At the r2SCAN+rVV10 level, the reaction Ru(chd)(CO)3 → C9H7O3Ru* + H* (by C-H scission, with the H going to the surface's N; Ru(chd)(CO)3 = tricarbonyl(1,3-cyclohexadiene)ruthenium) on clean TiN(100) (1.16 nm² surface unit cell) shows a r(H–N) for the bond formed, product structure of 1.04 Å. According to PBE0-D3(BJ)//ωB97X-D3(BJ), the gas-phase ion-pair formation e⁻ + SiOClBr → SiOCl⁺ + Br⁻ + e⁻ (remark: not checked against measurements) has a thermodynamic threshold energy at 0 K of 9.74 eV. According to RPBE, interstitial F diffusion in CaF2-type nickel disilicide (path: the lowest for long-range travel) (remark: not checked against measurements) has a lowest principal component of the activation elastic dipole tensor, transition state minus the orientation average of the ground state (positive if the crystal expands) of -1.5 eV, a ΔP2 (ΔP1 ≤ ΔP2 ≤ ΔP3), principal values of the saddle-point elastic dipole minus the orientation-averaged ground-state dipole, positive = expansive of 8.6 eV and a maximum eigenvalue of the elastic dipole difference P_saddle − ⟨Pgs⟩, with ⟨ ⟩ the average over orientations (positive = expansive) of 13.4 eV. At the r2SCAN-D4//PBE0-D3(BJ) level, the gas-phase reaction Ge(iPrCp)2 → Ge(iPrCp) + iPrCp (remark: not checked against measurements) shows an enthalpy of bond dissociation at 298 K of 248.4 kJ mol⁻¹. According to r2SCAN+rVV10, a free-standing (10-10) film of 6 cation layers cut from wurtzite (P63mc) AlN (2×1 cell, with 2 H2O taken up on each face per 31 Å² cell) (remark: not checked against measurements) has a distance between cation planes 1 and 2, counting inward from the surface (average of top and bottom faces) of 2.700 Å, a distance between cation planes 2 and 3, counting inward from the surface (average of top and bottom faces) of 2.688 Å and a distance between cation planes 3 and 4, counting inward from the surface (average of top and bottom faces) of 2.687 Å. According to r2SCAN+rVV10, one In atom on free-standing monolayer 1H-MoS2 with Re in place of one Mo (remark: this method missed its lab check) has a binding energy at the global-minimum site with respect to the free atom, positive if bound of 1.67 eV, an ETS − E_free atom for penetration through the sheet of 4.20 eV, an energy change on moving one In atom from the bulk to its most stable site of 0.97 eV, an energy relative to bulk In at the transition state for passing through of 6.84 eV, an energy at the global minimum site vs. adatom on the pristine sheet of -0.27 eV and an ETS for penetration vs. adatom on the pristine sheet of 5.60 eV. According to ωB97M-V/C-PCM//B3LYP-D4, the formation of SiF(NHSiH₃)₂(OP(O)(OH)₂) and SiH₃(NH₂) from SiF(NHSiH₃)₃ and H₃PO₄ in water (undissociated solutes at 1 mol L⁻¹ in pure water, no explicit solvent molecules) (remark: checked against only a few measurements) has a free energy of reaction ΔGr (T = 25 °C) of -28.7 kJ mol⁻¹. According to r2SCAN with HSE06 band edges, Bᵢ in sinoite (disilicon dinitride oxide) (remark: a lower state may be missing) has a highest stable charge state of 3 e. According to PBEsol at r2SCAN's lattice, P_N in β-trisilicon tetranitride (0 charge state, slightly distorted from Cs to C1 symmetry) has an interatomic distance d_P–Si from the defect P, averaged over 3 adjacent Si atoms of 2.112 Å. At the scalar-relativistic r2SCAN level, an isolated system of one neutral phosphorus atom and one neutral lead atom (energetically most favorable electronic state identified) shows an energy of the highest occupied orbital at an internuclear distance of 1.3 Å of -4.34 eV, an energy of the highest occupied orbital at an internuclear distance of 1.4 Å of -4.67 eV, an energy of the highest occupied orbital at an internuclear distance of 1.5 Å of -5.02 eV, an energy of the highest occupied orbital at an internuclear distance of 1.6 Å of -5.37 eV, an energy of the highest occupied orbital at an internuclear distance of 1.8 Å of -5.98 eV and an energy of the highest occupied orbital at an internuclear distance of 2 Å of -6.01 eV. At the r2SCAN meta-GGA level, SnO₂:Cl (P42/mnm, 3.12% of the O sublattice, [Cl] = 1.7×10²¹ cm⁻³) (neutral dopants in a periodic supercell, undoped r2SCAN lattice parameters, C2v site symmetry, without SOC) (remark: not checked against measurements) shows a calculated intrinsic band gap of the host material of 1.787 eV. According to harmonic transition-state theory on optB88-vdW//rev-vdW-DF2, the reaction CH3CH2CH3* → CH3CH2CH2* + H* on Rh(211) (remark: the same calculation in rev-vdW-DF2 missed its lab check on barriers) has a log10(kf/s⁻¹) at 200 °C of 8.7, a log10(kf/s⁻¹) at 300 °C of 9.4, a log10(kf/s⁻¹) at 400 °C of 9.9, a log10 of the reverse reaction rate per site in s⁻¹ at unit coverages and 300 °C of 6.8 and a log10 of the reactive sticking coefficient at 300 °C of -1.6. At the LAK on r2SCAN geometries level, an In atom (with a share of the trapped electrons; neighbours O at 2.14 and 2.20 Å; nearest metal Zn at 2.62 Å; 3.81 Å from the defect) at an O vacancy holding one H (charge -1; as H on metal; the missing O was bonded to 1 Ga and 2 Zn; nearest metals Ga at 1.9 Å, Zn at 2.0 Å, Zn at 2.5 Å, Zn at 3.5 Å and Zn at 3.6 Å) in amorphous 1:1:4 indium-gallium-zinc oxide (remark: such values missed their lab check, which had only other elements; a learned potential made the glass; metals trap two of the electrons, and in HSE06 such forms are almost never as stable as charge +1; includes a lasting rearrangement of the glass) shows a C_Q(¹¹⁵In) of 467 MHz and an asymmetry parameter η of the electric field gradient tensor of 0.78. According to DFT-LDA, Y-substituted rutile TiO₂ (8-f.u. supercell, 2 Y_Ti, 1 oxygen vacancy) (most stable of the arrangements considered, (110) epilayer, 0% equibiaxial strain, symmetry Imm2, ideal rutile lattice directions (a ≤ b), one domain at 0 K, strain held constant) (remark: the same calculation in r2SCAN+rVV10 missed its lab check; for one orientation of the dopants; undoped rutile TiO2 comes out much too soft) has a relative permittivity normal to the film between −1 and +1 MV/cm of 13.9, an out-of-plane ΔP at 1 MV/cm of 1.15 μC/cm² and an energy-storage density W at 1 MV/cm normal to the film of 0.57 J/cm³. At the LAK on r2SCAN geometries level, a Zn atom (bonded to 3 O; to 4 O without the defect; 3.86 Å from the defect) at interstitial H (charge -1; as a hydroxyl; nearest metals Ga at 2.4 Å, Zn at 2.5 Å, Zn at 2.5 Å, In at 2.6 Å and In at 3.1 Å) in low-density a-InGaZnO₄ model with ρ = 5.24 g·cm⁻³ (remark: such values missed their lab check; a learned potential made the glass; metals trap two of the electrons, and in HSE06 such forms are almost never as stable as charge +1; includes a lasting rearrangement of the glass) shows a ⁶⁷Zn quadrupole coupling constant (C_Q) of -16.1 MHz. According to PBE0-D3(BJ), gaseous W(PF3)4 has a shortest W-P distance, centre to ligand of 2.217 Å, a d_max(W-P), center to ligand of 2.339 Å, an IAO partial charge of the central W atom of -0.51 e and a Bader partial charge on the W centre of 0.71 e.